{"formula": "O vacancy in the vicinity of the a-In3GaZn2O8/a-Al2O3 interface", "case": "0.6 Å into the amorphous In3GaZn2O8 from interface 2, total charge 0, reaction: the O vacancy + H2 → 2 H on its cations", "xc": "HSE06", "remark": "one path at one site in one model; an end point may not be fully relaxed; the path dips below its end; the products have a lower arrangement; not checked against measurements", "final-state energy, EFS, with the bare neutral site and H2 in the gas phase as the energy zero [eV]": 0.16}
{"formula": "Ar + Re system (two neutral atoms in free space)", "case": "lowest electronic state found, the interaction energy over the bare nuclei's repulsion", "xc": "scalar-relativistic r2SCAN", "remark": "not checked against measurements; lacks spin-orbit coupling, which matters here", "ratio of the interatomic potential to the unscreened nuclear Coulomb repulsion at 2.8 Å": 4.7e-05, "ratio of the interatomic potential to the unscreened nuclear Coulomb repulsion at 3 Å": 3e-05, "ratio of the interatomic potential to the unscreened nuclear Coulomb repulsion at 3.25 Å": 1.65e-05, "ratio of the interatomic potential to the unscreened nuclear Coulomb repulsion at 3.5 Å": 8.34e-06}
{"formula": "antiparallel-stacked HfSe2 bilayer in the AbC AcB configuration", "case": "at -4% biaxial strain, sites lettered from the bottom, anions in capitals", "xc": "rev-vdW-DF2 with spin-orbit coupling", "remark": "not checked against measurements; rough, as the gap is nearly or fully closed", "E_VBM(Γ) − E_vac (top side) [eV]": -4.966, "proportion of the valence-band-edge state localised in layer 1 from the bottom [%]": 49, "proportion of the valence-band-edge state localised in layer 2 from the bottom [%]": 51, "M-point conduction-band minimum (CBM) measured from the upper-surface vacuum level [eV]": -5.292, "contribution of layer 1 from the bottom to the conduction band minimum [%]": 22, "contribution of layer 2 from the bottom to the conduction band minimum [%]": 78}
{"formula": "butanal adsorbed on 4H-SiC(0001), with one OH on each top Si atom", "case": "coverage 1.02 per nm², intact", "xc": "r2SCAN+rVV10", "remark": "an idealized termination", "shortest donor-H-to-acceptor distance in O-H···O hydrogen bonds from the surface [angstrom]": 1.95}
{"formula": "clean (110)-oriented NiAl surface", "case": "O atom (bonded to C, and to Al of the surface) of intact adsorbed CF3COOH, coverage 1.08 per nm²", "xc": "RPBE ΔSCF on r2SCAN+rVV10 geometries", "remark": "not checked against measurements", "O 1s XPS chemical shift referenced to O bonded to C in the free CF3COOH molecule after addition of the adsorbate-free surface's work function [eV]": -3.87}
{"formula": "adsorbate-free Cu(111)", "case": "Mg atom (bonded to 4 C, and to 4 Cu of the surface) of intact adsorbed MgCp2, coverage 1.14 per nm²", "xc": "PBEsol ΔSCF on r2SCAN+rVV10 geometries", "remark": "not checked against measurements; partly dissociated, with a bond stretched by over 18%; at best metastable, as a reacted form is lower", "core-level Mg 2p3/2 binding-energy shift (relative to Mg bonded to 10 C in gaseous MgCp2, after adding the adsorbate-free surface's work function) [eV]": -1.69}
{"formula": "elementary step BH2OC(CH3)(CHC(CH3)(O))(ads) → acac(ads) + BH2(ads) on the Rh(111) surface", "case": "acac: acetylacetonate", "xc": "harmonic transition-state theory on r2SCAN+rVV10//rev-vdW-DF2", "remark": "the same calculation in rev-vdW-DF2 missed its lab check on barriers; the slab's lower magnetic state isn't used", "log10 k_fwd (s⁻¹) at 200 °C": 6.5, "log10 k_fwd (s⁻¹) at 300 °C": 7.7, "log10 k_fwd (s⁻¹) at 400 °C": 8.5, "log10(k_rev/s⁻¹) at 300 °C, per site at unit coverages": 7.9, "log10 of the reaction probability per incident gas molecule at 300 °C": 0.0}
{"formula": "CoSi2", "sg": "Fm-3m, #225", "case": "Ag diffusion by exchange with a vacancy, on Si's site, paired with a vacancy of Si", "xc": "PBEsol on r2SCAN geometries", "remark": "the same calculation in r2SCAN missed its lab check; a structure wasn't relaxed in its final electronic state; an upper bound", "Q at fixed vacancy concentration [eV]": 0.57}
{"formula": "gaseous ZrCl(NMe2)⁺", "case": "doublet, cation of: chloro(dimethylamido)zirconium", "xc": "ωB97X-D3(BJ)", "Hirshfeld charge on Zr [e]": 0.94, "Hirshfeld charge on Cl [e]": -0.09, "dimethylamido ligand charge (Hirshfeld) [e]": 0.15, "Hirshfeld spin population ρ_spin(Zr)": 0.98, "Hirshfeld spin population ρ_spin(Cl)": 0.01, "Hirshfeld spin population on the dimethylamido ligand": 0.00}
{"formula": "Cl atom loss from gaseous MoClBr to form MoBr", "xc": "CCSD(T)//ωB97X-D3(BJ)", "remark": "not checked against measurements", "bond dissociation energy D_0 [eV]": 3.88}
{"formula": "Si(100)-(2×1):H with one H on each dimer atom", "case": "etch step (*Si)2(*SiH)GeH + F2(g) → (*Si)(*SiH)GeHF + *SiF (F2 breaking the Ge-Si back bond; Ge in place of the reacting Si atom), 1.18 nm² cell", "xc": "r2SCAN+rVV10", "new Ge–F bond length in the product [angstrom]": 1.75, "new Si–F bond length in the product [angstrom]": 1.63}
{"formula": "N_O defect in a-Ga-Zn-O (Ga/Zn = 1/2)", "case": "at an O site originally bonded to Zn at 1.90 Å, Zn at 1.92 Å, Zn at 1.95 Å, Zn at 2.04 Å", "xc": "HSE06 (relaxed in HSE06)", "remark": "a learned potential made the glass; not checked against measurements, and a related check on crystals missed; one site in one model", "effective electron correlation energy (U) [eV]": 0.37}
{"formula": "Ga + Lu system (two neutral atoms in free space)", "case": "lowest electronic state found", "xc": "scalar-relativistic r2SCAN", "HOMO level at 2.4 Å separation [eV]": -4.32}
{"formula": "gaseous Hf(OSiH2OSiH2OH)(N(CH3)2)2Cp", "xc": "ωB97X-D3(BJ)", "μ [D]": 4.22}
{"formula": "ZrCp(NMe2)3 adsorbed on bare Cu2O(111)", "case": "coverage 0.81 per nm², intact", "xc": "r2SCAN+rVV10", "remark": "partly dissociated, with a bond stretched by over 18%; distant slab atoms move, so it may depend on the cell's size; the surface is metastable, as it has a lower form", "deformation energy of the substrate [eV]": 1.08, "energy cost of distorting the adsorbate from its free geometry to its adsorbed geometry [eV]": 2.41, "interaction energy between the deformed adsorbate and the deformed surface [eV]": -6.66, "nonlocal dispersion contribution to the adsorption energy [eV]": -1.11}
{"formula": "CuAl2", "sg": "I4/mcm, #140", "case": "Ag diffusion by exchange with a vacancy, on Al's site, paired with a vacancy of Al", "xc": "r²SCAN", "remark": "not checked against measurements", "Eb(solute–vacancy), with Eb > 0 for attraction [eV]": 0.34}